| Formula | Case | Functional | Remark | Result |
|---|---|---|---|---|
| amorphous SiO2 surface with an OH density of 4.1 nm⁻² | reaction [C5H9O2]* + Ru(tmm)(CO)3 → [C5H9O2]Ru(tmm)(CO)2* + CO (Ru(tmm)(CO)3 = tricarbonyl(trimethylenemethane)ruthenium) at a full inhibitor layer of pivalic acid (bound by tBuCOOH + OH* → C5H9O2* + H2O; 2.8 per nm²), less one molecule per cell,, 1.45 nm² cell, gas at 10 Pa | transition-state theory on optB88-vdW//r2SCAN+rVV10 | not checked against measurements; an unconfirmed saddle; one patch of a glass that a learned potential made; the slab has a lower form; with estimated vibrations | Arrhenius activation energy of the reaction from the adsorbed state (250 °C) 1.71 eV; log10 of the rate constant of the reaction from the adsorbed state in s⁻¹ (250 °C) -3.6; log10 of the reverse rate constant in s⁻¹ (250 °C) 11.1; log10 of the reaction probability per collision (250 °C) -13.0 |
| a-Si3N4 with 4.3 NH2/nm² and 4.3 NH/nm² | reaction [CHO2]* + Ru(tmm)(CO)3 → [CHO2]Ru(tmm)(CO)2* + CO (Ru(tmm)(CO)3 = tricarbonyl(trimethylenemethane)ruthenium) at a full inhibitor layer of HCOOH (bound by HCOOH + NH2* → CHO2* + NH3; 4.3 per nm²), less one molecule per cell,, 1.16 nm² cell, gas at 10 Pa | transition-state theory on ωB97M-V//r2SCAN+rVV10 | not checked against measurements; its edge-sharing tetrahedra may be unusually reactive; one patch of a glass that a learned potential made; the slab has a lower form; with estimated vibrations | Arrhenius activation energy of the reaction from the adsorbed state (250 °C) 1.56 eV; log10 of the rate constant of the reaction from the adsorbed state in s⁻¹ (250 °C) -1.6; log10 of the reverse rate constant in s⁻¹ (250 °C) 6.4; Arrhenius activation energy of desorption of the gaseous product (250 °C) 0.15 eV; log10 of the rate constant of desorption of the gaseous product in s⁻¹ (250 °C) 12.8; log10 of the reaction probability per collision (250 °C) -13.7 |
| clean Ru(0001) | reaction Hthd → C11H19O2* + H* (by C-H scission; Hthd = 2,2,6,6-tetramethyl-3,5-heptanedione (enol)), 1.57 nm² cell, gas at 10 Pa | transition-state theory on optB88-vdW//r2SCAN+rVV10 | r2SCAN+rVV10 missed its lab check on sticking probabilities | Arrhenius activation energy of the reaction from the adsorbed state (250 °C) 0.43 eV; log10 of the rate constant of the reaction from the adsorbed state in s⁻¹ (250 °C) 9.0; log10 of the reverse rate constant in s⁻¹ (250 °C) 7.2; log10 of the reaction probability per collision (250 °C) 0.0 |
| clean (100) surface of TiN | reaction Mo(NtBu)2(NMe2)2 → Mo(NtBu)2(NMe2)* + NMe2* (Mo(NtBu)2(NMe2)2 = bis(tert-butylimido)bis(dimethylamido)molybdenum) at a full inhibitor layer of pyridine (bound by pyridine → C5H4N* + ½ H2; 4.5 per nm²), less one molecule per cell,, 1.78 nm² cell, gas at 10 Pa | transition-state theory on rev-vdW-DF2//r2SCAN+rVV10 | not checked against measurements; from a constrained structure, not a true saddle; with estimated vibrations | Arrhenius activation energy of the reaction from the adsorbed state (250 °C) 1.36 eV; log10 of the rate constant of the reaction from the adsorbed state in s⁻¹ (250 °C) -4.5; log10 of the forward rate per site in s⁻¹, ignoring the reverse reaction (250 °C) -15.2 |
| bare W(110) | reaction Hf(NMe2)4 → C8H23HfN4* + H* (by C-H scission; Hf(NMe2)4 = tetrakis(dimethylamido)hafnium) at a full inhibitor layer of methoxytrimethylsilane (bound by SiMe3(OMe) → SiC4H11O* + ½ H2; 2.7 per nm²), 1.48 nm² cell, gas at 10 Pa | transition-state theory on rev-vdW-DF2//r2SCAN+rVV10 | not checked against measurements; an unconfirmed saddle; with estimated vibrations | Arrhenius activation energy of the reaction from the adsorbed state (250 °C) 1.21 eV; log10 of the rate constant of the reaction from the adsorbed state in s⁻¹ (250 °C) -3.2; log10 of the reverse rate constant in s⁻¹ (250 °C) 8.6; log10 of the reaction probability per collision (250 °C) -18.4 |
| amorphous Al2O3 surface with an OH density of 7.2 nm⁻² | reaction [C2H5O]* + Mo(NtBu)2(NMe2)2 → NMe2* + [C2H5O]Mo(NtBu)2(NMe2) (Mo(NtBu)2(NMe2)2 = bis(tert-butylimido)bis(dimethylamido)molybdenum) at a full inhibitor layer of ethanol (bound by EtOH + OH* → C2H5O* + H2O; 5.4 per nm²), 1.11 nm² cell, gas at 10 Pa | transition-state theory on r2SCAN+rVV10 | not checked against measurements; crowded by its periodic images; from a constrained structure, not a true saddle; one patch of a glass that a learned potential made; the constraint may raise the top; the products lie above the transition state; the slab has a lower form; with estimated vibrations | Arrhenius activation energy of the reaction from the adsorbed state (250 °C) 1.84 eV; log10 of the prefactor of the reaction from the adsorbed state in s⁻¹ (250 °C) 10.2; log10 of the rate constant of the reaction from the adsorbed state in s⁻¹ (250 °C) -7.5 |
| clean Mo(110) | reaction Hf(NMe2)4 → C8H23HfN4* + H* (by C-H scission; Hf(NMe2)4 = tetrakis(dimethylamido)hafnium) at a full inhibitor layer of 3-hexyne (bound by hexyne → C6H9* + ½ H2; 3.3 per nm²), 1.54 nm² cell, gas at 10 Pa | transition-state theory on rev-vdW-DF2//r2SCAN+rVV10 | not checked against measurements; with estimated vibrations | Arrhenius activation energy of the reaction from the adsorbed state (250 °C) 2.21 eV; log10 of the rate constant of the reaction from the adsorbed state in s⁻¹ (250 °C) -12.2; log10 of the reaction probability per collision (250 °C) -26.3 |
| amorphous HfO2 surface with an OH density of 6.7 nm⁻² | reaction Hf(NMe2)4 → HfC8H24N4(H)* (in which the surface's O-H bond parts, with what it took from the surface in brackets; Hf(NMe2)4 = tetrakis(dimethylamido)hafnium) at a full inhibitor layer of hexafluoroacetylacetone (enol) (bound by Hhfac + OH* → C5HO2F6* + H2O; 2.5 per nm²), 1.19 nm² cell, gas at 10 Pa | transition-state theory on rev-vdW-DF2//r2SCAN+rVV10 | not checked against measurements; an unconfirmed saddle; one patch of a glass that a learned potential made; with estimated vibrations | Arrhenius activation energy of the reaction from the adsorbed state (250 °C) 0.96 eV; log10 of the rate constant of the reaction from the adsorbed state in s⁻¹ (250 °C) -0.5; log10 of the forward rate per site in s⁻¹, ignoring the reverse reaction (250 °C) -11.4 |
| clean Cu(111) | reaction [I]* + HfCl4 → Cl* + [I]HfCl3 at a full inhibitor layer of iodoethane (bound by EtI → C2H5* + I*; 2.7 per nm²), 1.48 nm² cell, gas at 10 Pa | transition-state theory on r2SCAN+rVV10 | not checked against measurements; from a constrained structure, not a true saddle; the products lie above the transition state; the top may be a constrained point on the way into the layer; with estimated vibrations | Arrhenius activation energy of the reaction from the adsorbed state (250 °C) 0.34 eV; log10 of the prefactor of the reaction from the adsorbed state in s⁻¹ (250 °C) 12.4; log10 of the rate constant of the reaction from the adsorbed state in s⁻¹ (250 °C) 9.2; log10 of the reaction probability per collision (250 °C) -9.2 |